First-principles data

Substitutional nickel on the hafnium site in hafnium silicate (HfSiO4) [I4_1/amd, tetragonal] (charge 0, spin 1, about C1 symmetry, nucleus: O with 1 Si at 1.61 Å, 1 Ni at 2.02 Å and 1 Hf at 2.08 Å, 2.02 Å from the atom with the most spin) was studied in HSE06, where its ¹⁷O HFC principal value A_ii (lowest in magnitude) equals -14.2 MHz, its ¹⁷O principal hyperfine coupling constant (middle by magnitude) equals -14.3 MHz, its principal component of A(¹⁷O) with the largest absolute value equals -31.4 MHz and its core spin-polarisation contribution to A_iso(¹⁷O) equals 3.65 MHz.

Within r2SCAN molecular dynamics, the recoil ejection of Mo from the surface of initially bare Mo(110), then modified (added F: 3.6 per nm²) (kick along the outward normal to the Mo atom, which has 10 Mo-Mo and 1 Mo-F bonds to the surface and lies 1.43 Å below the highest atom, 0.84 nm² cell at 0 K, one trajectory after a recoil of 8.331 eV) is found to have a height of the Mo atom above its initial position at 137.81 fs of 3.51 Å, a height of the Mo atom above its initial position at 177.04 fs of 4.00 Å and a height of the Mo atom above its initial position at 229.35 fs of 4.53 Å.

the gas-phase dissociative electron attachment e⁻ + Sc(NEtMe)2(OH) → Sc(NEtMe)(OH) + NEtMe⁻ was studied in PBE0-D3(BJ)//ωB97X-D3(BJ) (remark: not checked against measurements), where its thermodynamic energy threshold E_thr at 0 K equals 3.05 eV.

the gas-phase protolysis Hf(N(CH3)2)3Cp + N2H4 → Hf(N(CH3)2)3(NH2NH) + CpH was studied in ωB97X-D3(BJ), where its Hf-N distance (new bond, first product) equals 2.06 Å, its first-product Mayer bond order for the newly created Hf–N bond equals 1.20, its Hirshfeld atomic charge of hafnium in product 1 equals 0.68 e, its length of the newly formed H–C bond in the second product equals 1.11 Å and its H–C Mayer bond order in the second product (new bond) equals 0.92.

Palladium at an interstitial site in zinc blende gallium arsenide (in the lowest-energy configuration along its migration path) was studied in PBEsol (remark: a rival form or path lies close; the same calculation in r2SCAN missed its lab check), where its defect relaxation volume for q = 0 equals 13.9 Å3.

Within r2SCAN ΔSCF on HSE06 geometries, a Ga atom (bonded to 4 O at 1.80 to 1.90 Å; 2.4 Å from the defect's centre; 6.8 Å into the amorphous InGaZnO4 from the interface) at an O vacancy with added 2 H (charge +4; 5.5 Å into the amorphous InGaZnO4 from the interface) in a stack of amorphous InGaZnO4 capped with amorphous HfO2 (remark: atoms' shifts narrowly missed their lab check; one small model of the interface; includes a wider rearrangement of the stack; atoms move off their sites; the passivant doesn't stay bonded at the defect) is found to have a Ga 2p core-level shift (CLS) referenced to the same atom in the defect-free cell of 0.91 eV.

the product complex for the gas-phase ligand-exchange reaction RuF5 + TiCl4 → RuClF4 + TiCl3F (multiplicity = 4) was studied in ωB97M-V//ωB97X-D3(BJ) (remark: not checked against measurements), where its enthalpy at 298 K with respect to the infinitely separated reactants equals -185.4 kJ mol⁻¹.

a regular Si-O bond near the interface of amorphous SiO2 on β-Ga2O3(-201) (1.7 Å into the amorphous SiO2 from interface 1, total charge 0, reaction: Si-O + HF → Si-F + H-O) was studied in r²SCAN (remark: one path at one site in one model; the bonds that change differ from those named; an end point may not be fully relaxed; the top is that of the reactants' approach, before the bond breaks; not checked against measurements), where its reverse activation energy equals 1.86 eV.